r2SCAN predicts that AuPt$_2$Ir [P4/mmm] has a Fermi velocity (RMS average) of 4.44 10⁵ m/s, a plasma frequency along the a axis of 6.11 eV, an intraband plasma frequency for b-axis polarisation of 6.11 eV and an intraband plasma frequency for c-axis polarisation of 4.45 eV.